Simulation summary

Compound, Space group, Functional, Remark, net magnetization [μ_B/atom]
Ac2NiMnO6, #148, r2SCAN+U, -, 0.50
DyGa3Ge3, R3, r²SCAN, 4f moments left out, 0.00